crystal; space group; case; functional; hole effective mass (harmonic mean over directions) [mₑ]
Cs3MoO3Br3; R3; -; DFT (PBEsol); 1.477
Sr4PBiS; I4mm; at 1 GPa; PBEsol+D3(BJ); 0.392